triclinic CdO₆Sr₂Tc (P1̄, no. 2) by DFT-r2SCAN → Vzz at the Tc nucleus 10.3 ×10²¹ V/m², EFG asymmetry parameter η at the Tc site 0.54, Tc quadrupolar coupling magnitude 32.0 MHz, maximum technetium nuclear quadrupole resonance (NQR) frequency 5.21 MHz
La6Mg2CO (Fm-3m) by DFT-r2SCAN → Vzz at the La nucleus -23.2 ×10²¹ V/m², EFG asymmetry parameter η at the La site 0.00, La quadrupolar coupling magnitude 115 MHz, maximum lanthanum nuclear quadrupole resonance (NQR) frequency 24.7 MHz, Vzz at the Mg nucleus 0.00 ×10²¹ V/m², Vzz at the C nucleus 0.00 ×10²¹ V/m²
Tl6SeI4 (P4/mnc) by r2SCAN+rVV10 → Vzz at the Se nucleus 3.62 ×10²¹ V/m², EFG asymmetry parameter η at the Se site 0.00, Vzz at the I nucleus 4.39 ×10²¹ V/m², EFG asymmetry parameter η at the I site 0.72, I quadrupolar coupling magnitude 73.0 MHz, maximum iodine nuclear quadrupole resonance (NQR) frequency 20.2 MHz
orthorhombic BiCuPd₁₄ (Amm2, no. 38) by DFT-r2SCAN → Vzz at the Cu nucleus 4.61 ×10²¹ V/m², EFG asymmetry parameter η at the Cu site 0.07, Cu quadrupolar coupling magnitude 24.5 MHz, maximum copper nuclear quadrupole resonance (NQR) frequency 12.3 MHz, Vzz at the Bi nucleus 9.56 ×10²¹ V/m², EFG asymmetry parameter η at the Bi site 0.46
tetragonal HfNi₂Y (P4/mmm, no. 123) by DFT-r2SCAN → Vzz at the Y nucleus -8.61 ×10²¹ V/m², EFG asymmetry parameter η at the Y site 0.00, Vzz at the Hf nucleus 13.6 ×10²¹ V/m², EFG asymmetry parameter η at the Hf site 0.00, Hf quadrupolar coupling magnitude 1106 MHz, maximum hafnium nuclear quadrupole resonance (NQR) frequency 237 MHz
orthorhombic AlCu₂FeO₇Sr₂ (Ima2, no. 46) by r2SCAN+U → Vzz at the Sr nucleus -7.55 ×10²¹ V/m², EFG asymmetry parameter η at the Sr site 0.72, Sr quadrupolar coupling magnitude 55.7 MHz, maximum strontium nuclear quadrupole resonance (NQR) frequency 8.88 MHz, Vzz at the Cu nucleus -9.26 ×10²¹ V/m², EFG asymmetry parameter η at the Cu site 0.05
orthorhombic AtBr₅Cs₂Nb (Fmm2, no. 42) by r2SCAN+rVV10 → Vzz at the Cs nucleus -2.51 ×10²¹ V/m², EFG asymmetry parameter η at the Cs site 0.26, Cs quadrupolar coupling magnitude 0.208 MHz, maximum cesium nuclear quadrupole resonance (NQR) frequency 0.044 MHz, Vzz at the Nb nucleus 11.0 ×10²¹ V/m², EFG asymmetry parameter η at the Nb site 0.10
MnH2I2 (C2/m) by r2SCAN+U+rVV10 → Vzz at the Mn nucleus -0.084 ×10²¹ V/m², EFG asymmetry parameter η at the Mn site 0.28, Mn quadrupolar coupling magnitude 0.669 MHz, maximum manganese nuclear quadrupole resonance (NQR) frequency 0.198 MHz, Vzz at the H nucleus 3.25 ×10²¹ V/m², EFG asymmetry parameter η at the H site 0.00